DFT results

Formula & Symmetry & System & Functional & Remark & Defect formation energy [eV] \\
\hline
MgPbSSe & P-6m2 & neutral Se_Pb, 32-atom cell, from the pure elements & rSCAN & doubtful: it includes the strain energy of another functional's geometry & 2.21 \\
Ga6AlP4As3 & Imm2 & neutral V_Ga (site 5 of 6), 28-atom cell, from the pure elements & r2SCAN & - & 4.31 \\